Simulation summary

r2SCAN predicts that WNiB2 [Pnma] has a V_zz(W) of 7.08 ×10²¹ V/m², an EFG asymmetry parameter η at the W site of 0.18, a V_zz(Ni) of 2.68 ×10²¹ V/m², an EFG asymmetry parameter η at the Ni site of 0.30, a size of the Ni NMR quadrupolar coupling C_Q of 10.5 MHz and a highest zero-field quadrupole resonance frequency of the Ni nuclei of 5.33 MHz.